r2SCAN gives Mg on Hf's site next to Sc on Hf's site in monoclinic HfO2 in P21/c (charge -1) (remark: such values missed their lab check) an initial-state O 1s BE shift vs. pristine bulk (one atom, 1.2 Å from defect center) of -0.70 eV, an initial-state O 1s BE shift vs. pristine bulk (one atom, 1.9 Å from defect center) of 1.79 eV, an initial-state O 1s BE shift vs. pristine bulk (one atom, 2.4 Å from defect center) of -0.41 eV, an initial-state O 1s BE shift vs. pristine bulk (one atom, 2.7 Å from defect center) of -0.64 eV, an initial-state O 1s BE shift vs. pristine bulk (one atom, 2.9 Å from defect center) of -0.35 eV and an initial-state O 1s core-level binding-energy shift relative to the perfect crystal (single atom 3.0 Å from the defect center, lower value of the 2 inequivalent sites at that distance) of -0.58 eV. r2SCAN predicts that zinc substituting for gallium paired with hafnium substituting for gallium in monoclinic gallium(III) oxide (net charge 0, at the Ga lattice position having 6 O atoms 1.94 to 2.07 Å away) (remark: such values missed their lab check) has an initial-state O 1s BE shift vs. pristine bulk (one atom, 3.3 Å from defect center) of -0.48 eV, an initial-state O 1s core-level binding-energy shift relative to the perfect crystal (single atom 3.4 Å from the defect center, lower value of the 2 inequivalent sites at that distance) of -0.37 eV, an initial-state ΔE_B(O 1s) w.r.t. perfect crystal (one atom at r = 3.4 Å from defect center, higher-valued of 2 site types at this r) of 0.24 eV and an initial-state O 1s BE shift vs. pristine bulk (one atom, 3.5 Å from defect center) of 0.06 eV. r2SCAN gives strontium substituting for hafnium paired with nitrogen substituting for oxygen in HZO in Pc (polar orthorhombic phase, alternating Hf/Zr (001) layers, charge state +1, O site coordinated by 2 Hf (2.04–2.13 Å) and 1 Zr (2.17 Å)) (remark: such values missed their lab check) an initial-state O 1s core-level binding-energy shift relative to the perfect crystal (single atom 3.2 Å from the defect center, lower value of the 2 inequivalent sites at that distance) of -0.31 eV, an initial-state ΔE_B(O 1s) w.r.t. perfect crystal (one atom at r = 3.2 Å from defect center, higher-valued of 2 site types at this r) of 0.28 eV, an O 1s E_B(defective) − E_B(pristine), initial state only, single atom, 3rd highest value of 3 kinds of site at 3.4 Å from the defect centre of -0.26 eV, an initial-state O 1s core-level binding energy shift relative to the pristine crystal for an atom 3.4 Å from the defect center (2nd highest value among 3 inequivalent site types at that distance) of 0.17 eV, an initial-state ΔE_B(O 1s), defective minus perfect crystal, for a single atom 3.4 Å from the defect centre (highest signed value of 3 site types there) of 0.33 eV and an initial-state O 1s BE shift vs. pristine bulk (one atom, 3.6 Å from defect center) of -0.22 eV. r2SCAN gives strontium substituting for zirconium paired with carbon substituting for oxygen in monoclinic zirconium dioxide in P2_1/c (net charge +2, at the O lattice position having 3 Zr atoms 2.05 to 2.16 Å away) (remark: such values missed their lab check) an initial-state O 1s BE shift vs. pristine bulk (one atom, 4.9 Å from defect center) of 0.14 eV, an initial-state O 1s BE shift vs. pristine bulk (one atom, 5.3 Å from defect center) of 0.63 eV, an initial-state O 1s core-level binding-energy shift relative to the perfect crystal (single atom 5.8 Å from the defect center, lower value of the 2 inequivalent sites at that distance) of 0.56 eV and an initial-state ΔE_B(O 1s) w.r.t. perfect crystal (one atom at r = 5.8 Å from defect center, higher-valued of 2 site types at this r) of 0.68 eV.